Simulation summary

Q: What does LC-ωPBE give for Cd4OS3 (space group Pmn2_1) (-1.5% uniaxial strain along [100])?
A: The calculated smallest direct gap is 6.675 eV.

Q: What does r2SCAN give for TiPt2Al5 (space group P2/m)?
A: The density of states within about 0.2 eV of the Fermi level is 0.487 states/eV per atom.

Task: estimate the evGW0@r²SCAN result for RbPbBi (space group P6_3mc) (+3% biaxial strain in the (11-20) plane, other dimensions held).
Answer: calculated band gap 0.3 eV

Q: What does r²SCAN+D3(BJ) give for ZrSn2Se3S3 (space group R3)?
A: The density is 4.903 g/cm³, the mean distance to the nearest neighbour is 2.588 Å, the lattice constant a is 6.508 Å, the lattice constant c is 18.33 Å and the mean distance from the Zr site to its 6 nearest neighbours is 2.664 Å.

Task: estimate the BEEF-vdW result for Y2CoPdC (space group P4/mmm).
Answer: density of states within about 0.2 eV of the Fermi level 0.504 states/eV per atom

Task: estimate the r2SCAN result for MnRuFeAl (space group F-43m) (remark: not the ground state).
Answer: density of states within about 0.2 eV of the Fermi level 1.456 states/eV per atom, mean Fermi velocity 1.392 10⁵ m/s, spin polarisation near the Fermi level -42.21 % and largest spin moment on one atom 3.192 μB

Task: estimate the r2SCAN result for NbVReMoB4 (space group Amm2) (+0.5% biaxial strain in the (100) plane).
Answer: density of states within about 0.4 eV of the Fermi level 0.417 states/eV per atom, energy relative to the unstrained cell 0.968 meV/atom and mean in-plane stress, positive in tension 3.031 GPa

Q: What does HSE06 give for LiCd2ScTe4 (space group I-42m)?
A: The calculated smallest direct gap is 2.646 eV.

Task: estimate the r2SCAN result for monoclinic AgCNS (-1.5% biaxial strain in the (100) plane, other dimensions held).
Answer: mean distance to the nearest neighbour 1.525 Å, shortest distance from Ag to its first shell of neighbours 2.125 Å and longest distance from Ag to its first shell of neighbours 2.125 Å

Q: What does vdW-DF-cx give for NaHCl2 (space group Pnnm) (+1.5% uniaxial strain along [010])?
A: The energy relative to the unstrained cell is 0.278 meV/atom and the uniaxial stress, positive in tension is 0.297 GPa.

Task: estimate the PET-MAD-S 1.6 (machine-learned potential) result for InAl4P2As3 (space group Imm2).
Answer: lowest optical phonon at the zone centre (negative if imaginary) 62.65 cm⁻¹

Q: What does HSE06 give for DyOF (space group R-3m)?
A: The net magnetic moment is 1.7 μB per atom.

Task: estimate the PET-OMAD-S (machine-learned potential) result for SnSi3CGe3 (space group P3m1).
Answer: lowest optical phonon at the zone centre (negative if imaginary) 58.10 cm⁻¹

Task: estimate the LDA result for Mg2RuCu (space group P4/mmm).
Answer: density of states within about 0.2 eV of the Fermi level 0.423 states/eV per atom and mean Fermi velocity 4.751 10⁵ m/s

Task: estimate the PET-OMat-S (machine-learned potential) result for Au8Ag (space group I4/mmm).
Answer: volume 18 Å³ per atom

Q: What does TASK give for C4Cl3CoO4Si (space group R3) (at 4.5 GPa)?
A: The calculated smallest direct gap is 4.703 eV.